Simulation summary

We ran r2SCAN meta-GGA on cation-ordered rock-salt lithium orthoniobate (element: Li) and found that its mean lithium binding energy at interstitial sites is -0.22 eV, its average Li insertion potential vs. Li metal is -0.22 V, its volumetric strain ΔV/V<sub>0</sub> due to filling with Li is 12.3 %, its lithium atoms accommodated per host formula unit is 1.5 and its energy of the Li-filled structure relative to competing phases is 141 meV/atom.